First-principles data

[r2SCAN + spin-orbit coupling] VPd11 (space group Cmmm): mL(V) with spins along the a direction = 0.010 μB, orbital magnetic moment of vanadium with spins along c = 0.013 μB